Simulation summary

| compound | system | method | remark | result |
|---|---|---|---|---|
| gas-phase reaction SiBrCl3 → SiCl3 + Br | - | r²SCAN-D4//PBE0-D3(BJ) | - | reaction enthalpy at 298 K 368.6 kJ/mol |
| one Sn atom filling a single Al vacancy in the top atomic layer of the Al-terminated (110) facet of Al3Ta | - | BEEF-vdW on rescaled rev-vdW-DF2 geometries | the same calculation in rev-vdW-DF2 missed its lab check on pure metals | formation energy of substitutional Sn on the Al site (relative to bulk solid α-Sn and Al) -0.04 eV; energy of segregation from the corresponding site 5.3 Å deep to this site (negative if favorable) -1.27 eV |
| non-crystalline InGaZnO4 | In atom (bonded to 5 O and 1 H; to 6 O without the defect; 2.30 Å from the defect) at an O vacancy holding two H (charge +2; as one H on metal and a hydroxyl; the missing O was bonded to 3 In and 1 Zn; nearest metals Zn at 1.7 Å, In at 2.2 Å, In at 2.3 Å, In at 2.5 Å and Zn at 3.0 Å) | r²SCAN | not checked against measurements; a learned potential made the glass; without the cell's charged background, about 0.2 eV higher per unit of positive charge; with the core hole its sign may differ | In 1s BE shift (initial state only) vs. mean In BE of the defect-free film 0.08 eV; change in the atom's initial-state In 1s binding energy on introducing the defect 0.37 eV |
| amorphous In-Ga-Zn-O (In:Ga:Zn = 3:1:2) | O atom (neighbours Ga at 1.83 Å (which has 5 O), Zn at 1.90 Å (4 O), In at 2.12 Å (6 O)), melt-quench model no. 4, without defects, 1 eV smearing, energy calibration from the experimental ZnO peak position | r²SCAN with a full core hole | such values missed their lab check; a learned potential made the glass | oxygen K-edge photoabsorption onset (defined by σ reaching 0.25 Mb) 532.08 eV; centre of gravity of the oxygen K-edge X-ray absorption spectrum over 528–548 eV 538.92 eV; energy of the 1st of 3 peaks in the oxygen K-edge X-ray absorption spectrum 534.1 eV; O K-edge photoabsorption peak location (no. 2 of 3) 539.6 eV; energy of the 3rd of 3 peaks in the O K-edge XAS spectrum 543.9 eV |
| the reaction cyclo[C(CH3)(SiH3)CHCHCHCH]* → (MeCp)* + SiH3* on Sc/Si-terminated ScSi(010) (axes c < a < b) | - | r²SCAN+rVV10//rev-vdW-DF2 | not checked against measurements; the program warned about an electronic state | ΔE_rxn (species adsorbed separately) -1.26 eV |
| freestanding (111)-oriented ZrO2 thin film 8 cation layers thick, cut from the ferroelectric orthorhombic Pca2_1 phase | polarization along c, 1 OH⁻ adsorbed on the positive surface and 1 H⁺ on the negative surface per 46 Å² cell | r²SCAN+rVV10 | not checked against measurements | average cation–OH bond length for 2-fold coordinated OH on the negative polar surface 2.22 Å; average Bader charge of OH coordinated to 2 cations on the negatively polarized surface -0.72 e |
| amorphous Al2O3 with 7.2 OH per nm² | reaction [C6H5O]* + MoO2Cl2 → Cl* + [C6H5O]MoO2Cl at a full inhibitor layer of phenol (bound by phenol + OH* → C6H5O* + H2O; 3.6 per nm²), 1.11 nm² cell, gas at 10 Pa | transition-state theory on HSE06-D3(BJ)//r²SCAN+rVV10 | not checked against measurements; from a constrained structure, not a true saddle; one patch of a glass that a learned potential made; the products lie above the transition state; the slab has a lower form; with estimated vibrations | Arrhenius activation energy of the surface reaction starting from the adsorbed state at 400 °C 0.74 eV; log10(k/s⁻¹) from the adsorbed state at 400 °C 5.9; decadic logarithm of the reaction probability per incident molecule at 400 °C -6.4 |
| Cp adsorbed on Rh(211) | - | optB88-vdW//rev-vdW-DF2 | the same calculation in rev-vdW-DF2 missed its lab check | E_form using CH4 gas and H2 gas as references 3.55 eV |